Simulation summary

Crystal & Space group & Functional & Result \\
\hline
zinc indate & Pnma & r²SCAN & rms displacement at 298 K (O, a) 0.080 Å; rms displacement at 298 K (O, b) 0.086 Å; rms displacement at 298 K (O, c) 0.095 Å \\
1T-tantalum carbosulfide & - & r²SCAN+rVV10 & rms displacement at 298 K (Ta, c) 0.069 Å; rms displacement at 298 K (Ta, perpendicular to c) 0.063 Å; rms displacement at 298 K (C, c) 0.076 Å; rms displacement at 298 K (C, perpendicular to c) 0.066 Å; rms displacement at 298 K (S, c) 0.071 Å; rms displacement at 298 K (S, perpendicular to c) 0.071 Å \\
Li3Y3HfS8 & R-3m & r²SCAN & rms displacement at 298 K (S, c) 0.096 Å; rms displacement at 298 K (S, perpendicular to c) 0.090 Å \\
Y2Co3Al9 & Cmcm & r²SCAN & rms displacement at 298 K (Al, a) 0.071 Å; rms displacement at 298 K (Al, b) 0.072 Å; rms displacement at 298 K (Al, c) 0.080 Å \\
GdMnGe2O7 & Cmme & r²SCAN+U & rms displacement at 298 K (Gd, a) 0.066 Å; rms displacement at 298 K (Gd, b) 0.057 Å; rms displacement at 298 K (Gd, c) 0.067 Å; rms displacement at 298 K (Mn, a) 0.087 Å; rms displacement at 298 K (Mn, b) 0.057 Å; rms displacement at 298 K (Mn, c) 0.073 Å \\
CaFe2Sb2(PO4)6 & R-3 & r²SCAN+U & rms displacement at 298 K (P, c) 0.068 Å; rms displacement at 298 K (P, perpendicular to c) 0.066 Å; rms displacement at 298 K (O, c) 0.102 Å; rms displacement at 298 K (O, perpendicular to c) 0.096 Å \\
Zr2Al4C5 & R-3m & r²SCAN & rms displacement at 298 K (Zr, c) 0.055 Å; rms displacement at 298 K (Zr, perpendicular to c) 0.053 Å; rms displacement at 298 K (Al, c) 0.061 Å; rms displacement at 298 K (Al, perpendicular to c) 0.063 Å; rms displacement at 298 K (C, c) 0.061 Å; rms displacement at 298 K (C, perpendicular to c) 0.061 Å \\
BaSr2Y6O12 & P-6 & r²SCAN & rms displacement at 298 K (O, c) 0.075 Å; rms displacement at 298 K (O, perpendicular to c) 0.093 Å \\